DFT results

Task: estimate the r²SCAN+rVV10 result for SrHI (P4/nmm).
Answer: average QTAIM atomic volume of Sr 19.4 Å3, average QTAIM atomic volume of H 12.1 Å3 and average QTAIM atomic volume of I 46.1 Å3